a-Al2O3 on a-InGaZnO4, added N atom (bonded to 2 O at 1.29 to 1.34 Å and 1 Ga at 1.96 Å; 3.4 Å into the amorphous InGaZnO4 from the interface) at an O vacancy with added N (charge +4; spin moment 1 μB; 3.4 Å into the amorphous InGaZnO4 from the interface) in a stack by HSE06 (remark: one small model of the interface; includes a wider rearrangement of the stack; an unsure alignment; atoms move off their sites; the defect has rebonded away from its first site) -> IAO atomic charge of nitrogen in the electronic ground state 0.15 e